DFT results

r²SCAN run on amorphous InGaZnO4, Zn atom (neighbours O at 1.87, 1.92, 1.94 and 2.13 Å; nearest metal Zn at 3.05 Å), defect-free, quenched sample 8 (remark: not checked against measurements; a learned potential made the glass) finished: initial-state contribution to the Zn 1s binding energy shift from the average over Zn atoms in the defect-free film = -0.43 eV
r²SCAN run on amorphous In-Zn oxide (In:Zn = 1:3), Zn atom (bonded to 4 O; 3.42 Å from the defect) at interstitial H (charge -1; as a hydroxyl; nearest metals Zn at 2.3 Å, Zn at 2.4 Å, Zn at 2.5 Å, Zn at 2.7 Å and Zn at 2.9 Å) (remark: not checked against measurements; a learned potential made the glass; it may ionize in a larger cell; metals trap two of the electrons, and in HSE06 such forms are almost never as stable as charge +1; includes a lasting rearrangement of the glass; without the cell's charged background, about 0.2 eV higher per unit of positive charge; with the core hole its sign may differ) finished: initial-state contribution to the Zn 1s binding energy shift from the average over Zn atoms in the defect-free film = -0.14 eV, initial-state Zn 1s core-level binding energy shift relative to the same atom in the defect-free structure = 0.06 eV